## *CCCHCHO → *CCCHCO + *H over Cu(111)
rev-vdW-DF2 results
C-H bond length in the transition state (breaking bond): 1.90 Å
imaginary frequency of the transition state (magnitude, rigid slab): 323 cm-1
Bader charge on the adsorbate in the transition state (net): -0.77 e
zero-point energy correction to the forward activation energy: -0.19 eV